Calculations on Ca4Se5Y (001) [No. 139] (14.6 Å thick film) with DFT (PBEsol) yield an electronic density of states near the Fermi level (within about 0.2 eV) of 0.159 states/eV per atom.
With DFT (PBEsol), we obtain for TiMo3 [Immm] an electronic density of states near the Fermi level (within about 0.2 eV) of 0.648 states/eV per atom and a mean Fermi speed of 5.190 10⁵ m/s.
Calculations on Ba4CaZn [No. 123] with AM05 yield an electronic density of states near the Fermi level (within about 0.2 eV) of 1.225 states/eV per atom, a c11 of 44.28 GPa, a c12 of 5.75 GPa, a c13 of 17.93 GPa, a c33 of 22.99 GPa and a c44 of 13.49 GPa.
With DFT (PBEsol), we obtain for Pt2Sn3 (10-11) [No. 167] (5.6 Å thick film) an electronic density of states near the Fermi level (within about 0.2 eV) of 0.452 states/eV per atom.
With r2SCAN+SOC, we obtain for HfMg3Sc4 (110) [No. 123] (4.5 Å thick film) an electronic density of states near the Fermi level (within about 0.2 eV) of 1.153 states/eV per atom.
With DFT (LDA), we obtain for PtV2 (001) [No. 69] (11.7 Å thick film) an electronic density of states near the Fermi level (within about 0.2 eV) of 1.458 states/eV per atom.
With DFT (r2SCAN), we obtain for CoNi2Sn4 (110) [No. 12] (3.8 Å thick film) an electronic density of states near the Fermi level (within about 0.2 eV) of 0.519 states/eV per atom, a near-EF spin polarization of -20.42 % and a highest spin magnetic moment among all atomic sites of 1.953 μ_B.
With DFT (LDA), we obtain for CoGeMn (010) [No. 62] (3.7 Å thick film) an electronic density of states near the Fermi level (within about 0.2 eV) of 0.892 states/eV per atom, a near-EF spin polarization of -48.59 % and a highest spin magnetic moment among all atomic sites of 3.710 μ_B.